DFT results

PBEsol+U gives Sn2HfTiO6 (P4/mmm) a theoretical lowest direct bandgap of 1.457 eV.
GGA-PBE predicts that HgPtAs (P4/nmm) (at 1.5 GPa) has an atomic volume of 19.2 Å³/atom.
GGA-PBE predicts that CuH (copper hydride) (No. 186) (+2% biaxial strain in the (10-10) plane) has a theoretical lowest direct bandgap of 1.550 eV.
r²SCAN predicts that HfTi2W3N6 (No. 156) (+2% biaxial strain in the (0001) plane) has an atomic volume of 10.5 Å³/atom.